First-principles data

Calculations on a thin (101)-oriented layer of VCr4Al (roughly 8 Å in thickness, outermost Cr sites occupied by W) with GGA-PBEsol yield a density of states within about 0.2 eV of the Fermi level of 0.864 states/eV per atom.
Calculations on PdCu8 (space group I4/mmm, no. 139) with r2SCAN meta-GGA yield an energy of formation of -0.04 eV/atom.
Calculations on a neutral S vacancy in AgFeS2 (space group I-42d) (40-atom cell, from the pure elements) with DFT-LDA (remark: doubtful: it includes the strain energy of another functional's geometry) yield a defect formation energy of 3.67 eV.
With PBEsol+D3(BJ), we obtain for the (110) MgGa2 surface (space group I4/mmm, no. 139) (6.4 Å thick film) (remark: doubtful) a density of states within about 0.2 eV of the Fermi level of 0.383 states/eV per atom.
Calculations on Zn3Sn2SiO9 (space group C2, no. 5) with mBJ (remark: doubtful) yield a hole mass (harmonic mean over directions) of 2.207 m_e.
Calculations on RbTlS (space group C2/m) with HSE06 hybrid DFT yield a calculated widest gap near the Fermi level of 2.128 eV and a calculated gap between filled and empty levels of 2.128 eV.
With optB88-vdW, we obtain for the (010) Mg2Rh3Si surface (space group Cmmm, no. 65) (12.7 Å thick film) a density of states within about 0.2 eV of the Fermi level of 0.373 states/eV per atom.
Calculations on Cu2TaNb3Sb6 (space group Fmm2, no. 42) with GGA-PBEsol yield a calculated band gap of 0.00 eV.
With SevenNet-l3i5 (machine-learned potential), we obtain for an Ag-for-Ir substitution (Ag_Ir) in TiIr2Al8 (space group Immm, no. 71) (on 1 of 6 sublattice sites) a substitution energy of 2.95 eV.
With r2SCAN meta-GGA, we obtain for the (110) Ti4MnCo5 surface (space group P4/mmm, no. 123) (4.2 Å thick film) (remark: doubtful) a surface energy of 2.33 J/m2.
Calculations on the (110) surface of YAgCuIn (space group F-43m) (7.1 Å film) with mTASK yield a work function of 3.35 eV.
With rev-vdW-DF2, we obtain for Zr3SnSe6Te2 (space group P1, no. 1) a volume of 27.8 Å³/atom.
With r2SCAN meta-GGA, we obtain for a Hf-for-Ti substitution (Hf_Ti) (site 1 of 2) in D024 TiPd3 (space group P63/mmc, no. 194) (on 1 of 12 sublattice sites) a density of states within about 0.4 eV of the Fermi level of 0.446 states/eV per atom.
With HSE06 hybrid DFT, we obtain for K3RbCd2Cl4Br4 (space group Amm2, no. 38) a mean distance from K to its 9 nearest neighbours of 3.569 Å.
Calculations on Nb2CuSn (space group P4/mmm, no. 123) with HISS yield a density of states within about 0.4 eV of the Fermi level of 0.299 states/eV per atom.
With r2SCAN meta-GGA, we obtain for the (101) Ti5Rh4Pd surface (space group P4/mmm, no. 123) (11.5 Å thick film) a density of states within about 0.2 eV of the Fermi level of 0.856 states/eV per atom.
Calculations on the (010) ordered In0.5Sc0.5N surface (space group Pmc21, no. 26) (6.1 Å thick film) with GGA-PBEsol yield an electron affinity of 4.09 eV.
Calculations on Ru4CoAl5 (space group P4/mmm, no. 123) with HSE06 hybrid DFT (remark: doubtful: it includes the strain energy of another functional's geometry) yield an energy of formation of -0.75 eV/atom.
Calculations on the (0001) surface of Y2Pt6Si (space group R-3m) (5.8 Å film) with r²SCAN+SOC yield a work function of 4.79 eV.
With HSE06 hybrid DFT, we obtain for the (100) YGe surface (space group Pnma, no. 62) (15.8 Å thick film) a density of states within about 0.2 eV of the Fermi level of 0.499 states/eV per atom.
With HSE06 hybrid DFT, we obtain for the (110) surface of NaCdAs (space group F-43m) (13.8 Å film) an electron affinity of 3.25 eV.
Calculations on the (11-20) surface of BaMgCu2 (space group R-3m) (9.0 Å film) with r²SCAN+SOC yield a density of states within about 0.2 eV of the Fermi level of 0.555 states/eV per atom.
With GGA-PBEsol, we obtain for the (100) Hf5C4N surface (space group C2/m, no. 12) (14.1 Å thick film) a work function of 4.06 eV.
With HISS, we obtain for Sr6Ga9Al13Zn2 (space group P1, no. 1) (dopants on nearby sites) (remark: doubtful: it includes the strain energy of another functional's geometry) an interaction energy of the pair (negative for attraction) of -0.046 eV.
Calculations on the (100) Ca2AsH surface (space group P4/nmm, no. 129) (6.5 Å thick film) with HSE06 hybrid DFT yield a calculated band gap of 2.05 eV.
Calculations on a Sc-for-Hf substitution (Sc_Hf) in Sr2HfSnO6 (space group P21/c, no. 14) (on 1 of 4 sublattice sites) with GGA-PBEsol (remark: doubtful: the moment doesn't fit the electron count, so bands are partly filled on this k-mesh) yield a calculated widest gap near the Fermi level of 4.179 eV and a calculated gap between filled and empty levels of 0.000 eV.
Calculations on Sn substituting for Si in Y4SiAsS2 (space group P2/m) (1 in 4) with HSE06 hybrid DFT yield a substitution energy of 0.71 eV.
Calculations on a neutral Cl self-interstitial (Cl_i) in FeWO4Cl (space group P4/nmm, no. 129) (28-atom simulation cell, with respect to the elemental phases) with HSE06 hybrid DFT (remark: not the ground state; doubtful: it includes the strain energy of another functional's geometry) yield a defect formation energy of 2.59 eV.
Calculations on Fe4RhNi3 (space group Pmma, no. 51) with GGA-PBEsol yield a density of states within about 0.4 eV of the Fermi level of 1.141 states/eV per atom, a spin polarisation near the Fermi level of -8.75 % and a largest spin moment on one atom of 2.588 μB.
With HSE06 hybrid DFT, we obtain for a Rh-for-Co substitution (Rh_Co) in a sheet of CoAlCl6 (on 1 of 4 sublattice sites) (remark: doubtful: it includes the strain energy of another functional's geometry) a substitution energy of -0.15 eV.
Calculations on a neutral Cu interstitial in ScAgP2O7 (space group C2) (33-atom cell) with TM (remark: doubtful) yield a net spin moment of the cell of 0.320 μB and a largest spin moment on one atom of 0.055 μB.
Calculations on a thin (110)-oriented layer of aluminum selenide (roughly 7 Å in thickness, outermost Se sites occupied by Te) with GGA-PBEsol yield an ionization energy of 5.61 eV.